DFT results

1. K2Tl2Al3Si3O12Cl (space group P23), (111) face: r2SCAN surface energy σ 1.1 J m-2
2. TlBi (space group P4/mmm): r2SCAN+rVV10 total magnetic moment per atom 0.0 Bohr magnetons per atom
3. LiCa5Mg9P9S (space group P3m1): HSE06 E_form -1.1 eV atom⁻¹
4. Cs5Co9CuAs10 (space group P4/n): r2SCAN V/N 22 Å³ per atom
5. LuBiSe2 (space group R-3m): r2SCAN+rVV10 calculated band gap 0.0 eV
6. Y3AgCuAuTe6 (space group Cm): strained cells' stresses (r2SCAN) longitudinal modulus used as AMSET input 58 GPa
7. C14 Laves phase Mg2Cu3Si: r2SCAN current spin polarization P (majority minus minority) 0.00 %, min. plasma freq. over all directions 4.58 eV, ωp (maximum over directions) 6.57 eV, resistivity–MFP product 15.0 10⁻¹⁶ Ω m², minimum ρλ over the transport axes 9.7 10⁻¹⁶ Ω m², product of bulk resistivity and mean free path along the least favourable axis 20.6 10⁻¹⁶ Ω m²
8. ThMo2O8 (space group P-3m1), (0001) face: r2SCAN surface energy σ 0.1 J m-2